Calculated properties

r²SCAN+rVV10 gives alpha-YSF (P4/nmm, No. 129) a density of 4.83 g/cm³, an energy above competing phases of -36 meV/atom and a cohesive energy of 6.17 eV/atom. As measured, it has a density of 4.79 g/cm³ (tetragonal PbFCl type, X-ray density). r²SCAN gives Tl3NbO4 (thallium niobium oxide) (P6_3, No. 173) a density of 6.53 g/cm³, an energy above competing phases of 23 meV/atom and a cohesive energy of 4.71 eV/atom. r²SCAN+D4 gives SbI3 (Pnma, No. 62) a density of 4.81 g/cm³ and an energy above competing phases of 40 meV/atom. In experiments on SbI3 (R-3), the density is 4.92 g/cm³ (290 K). r²SCAN+rVV10 predicts that Ca2PdH4 (I4/mmm) has a density of 3.72 g/cm³, a cohesive energy of 3.22 eV/atom and a states at Fermi level of 0.136 per eV per atom. r²SCAN gives Sr2ZrO4 (strontium zirconium oxide) (Pbca, No. 61) a density of 5.08 g/cm³, an energy above competing phases of 15 meV/atom and a cohesive energy of 6.35 eV/atom. r²SCAN predicts that Hf3Tc3ZnGe2 (hafnium technetium zinc germanide) (P-62m, No. 189) has a density of 11.72 g/cm³, an energy above competing phases of 106 meV/atom, a cohesive energy of 5.77 eV/atom and a states at Fermi level of 0.64 per eV per atom. r²SCAN predicts that the Os-Ga compound OsGa2 (I4/mmm, No. 139) has a density of 12.97 g/cm³, an energy above competing phases of 88 meV/atom, a cohesive energy of 4.77 eV/atom and a states at Fermi level of 0.01 per eV per atom. GGA-PBEsol gives Zr2Nb3Al (P63/mmc) a density of 7.09 g/cm³ and a states at Fermi level of 1.43 per eV per atom. optB86b-vdW predicts that SrMg4Sb2Te2 (P-3m1, No. 164) has a density of 4.42 g/cm³ and an energy above competing phases of 46 meV/atom. r²SCAN predicts that the Pd-Ga compound Pd7Ga3 (C2/m, No. 12) has a density of 10.82 g/cm³, an energy above competing phases of 1 meV/atom, a cohesive energy of 4.31 eV/atom and a states at Fermi level of 0.28 per eV per atom. GGA-PBEsol gives YPt2Al2 (I4/mmm) a density of 9.73 g/cm³ and a states at Fermi level of 0.53 per eV per atom. r²SCAN gives Dy2Ge2O7 (P21/c) (no spin) a density of 7.21 g/cm³. GGA-PBEsol gives the Y-Rh-Zn compound YRh2Zn3 (Pma2, No. 28) a density of 8.35 g/cm³ and a states at Fermi level of 0.49 per eV per atom. r²SCAN+U predicts that Tl2NiPtO6 (R3) has a density of 10.61 g/cm³ and an energy above competing phases of 81 meV/atom. r²SCAN+rVV10 predicts that FeOCl-type ZrNCl has a density of 3.96 g/cm³, an energy above competing phases of 59 meV/atom and a cohesive energy of 6.16 eV/atom. r²SCAN+D4 predicts that ZrTe2 (zirconium telluride) (P6_3mc, No. 186) has a density of 5.96 g/cm³, an energy above competing phases of 7 meV/atom and a states at Fermi level of 0.19 per eV per atom. In experiments on ZrTe2 (P-3m1), the density is 6.38 g/cm³. r²SCAN gives ScZr3In2N2 (P3m1) a density of 6.88 g/cm³, an energy above competing phases of 7 meV/atom, a cohesive energy of 5.70 eV/atom and a states at Fermi level of 0.40 per eV per atom. r²SCAN predicts that BaZnGeSe4 (I222, No. 23) has a density of 4.80 g/cm³, an energy above competing phases of 8 meV/atom and a cohesive energy of 3.62 eV/atom. In the lab, BaZnGeSe4 (orthorhombic, Ama2) shows a density of 4.897 g/cm³ (from X-ray cell). r²SCAN+rVV10 gives Na3Cu3As2 (sodium copper arsenide) (R-3m, No. 166) a density of 4.48 g/cm³, an energy above competing phases of -3 meV/atom and a cohesive energy of 3.10 eV/atom. r²SCAN predicts that MgNbB4 (Immm) has a density of 4.80 g/cm³, an energy above competing phases of 11 meV/atom, a cohesive energy of 6.00 eV/atom and a states at Fermi level of 0.19 per eV per atom. r²SCAN gives Rb14S (rubidium sulfide) (R-3, No. 148) a density of 1.57 g/cm³ and a cohesive energy of 1.11 eV/atom. r²SCAN gives K2NaLi(SO4)2 (P3) a density of 2.76 g/cm³, an energy above competing phases of 33 meV/atom and a cohesive energy of 4.36 eV/atom. r²SCAN+rVV10 gives LiInGe2Se4 (C2/m, No. 12) a density of 5.47 g/cm³, an energy above competing phases of 77 meV/atom and a cohesive energy of 3.46 eV/atom. GGA-PBEsol gives the Li-Zr-Ga-Al compound LiZr2GaAl4 (P4/mmm, No. 123) a density of 4.56 g/cm³ and a states at Fermi level of 0.25 per eV per atom. r²SCAN gives ZrGeTe4 (Cmc21) a density of 5.93 g/cm³, an energy above competing phases of -35 meV/atom and a cohesive energy of 3.71 eV/atom. r²SCAN gives K4Nb3SbO12 (R-3m, No. 166) (no spin) a density of 4.91 g/cm³ and a cohesive energy of 5.49 eV/atom. r²SCAN+rVV10 gives K2Sc2Se3S (R3m) a density of 3.64 g/cm³, an energy above competing phases of 5 meV/atom and a cohesive energy of 4.61 eV/atom. r²SCAN gives TaPt2Zn (I4/mmm) a density of 17.25 g/cm³, a cohesive energy of 5.78 eV/atom and a states at Fermi level of 0.622 per eV per atom. r²SCAN predicts that Zr2Ge2SbTe (P2_1/m, No. 11) has a density of 7.43 g/cm³, an energy above competing phases of 13 meV/atom, a cohesive energy of 4.75 eV/atom and a states at Fermi level of 0.27 per eV per atom. GGA-PBEsol predicts that the Y-Nb-Rh compound YNb2Rh2 (I4/mmm, No. 139) has a density of 8.96 g/cm³ and a states at Fermi level of 0.44 per eV per atom. GGA-PBEsol gives Ti4AlC2P (P-6m2) a density of 4.38 g/cm³ and a states at Fermi level of 0.53 per eV per atom. r²SCAN predicts that Be2TiO4 (beryllium titanium oxide) (Fdd2, No. 43) has a density of 3.68 g/cm³ and a cohesive energy of 6.40 eV/atom.